We ran RPBE molecular dynamics on one impact of a neutral 50 eV Ar atom on fluorinated monoclinic HfO2(-111), with 18.3 F per nm², after adding 6.1 HF per nm² (normal incidence, impact line 1.12 Å from a H atom 2.2 Å below the top and 0.58 Å from an O atom 2.9 Å below the top, slab at 0 K) (remark: not checked against measurements; one trajectory, not a mean) and found that its max. Ar depth relative to the highest host atom (positive below, negative above) is 4.14 Å and its maximum energy imparted to any substrate atom is 23.62 eV.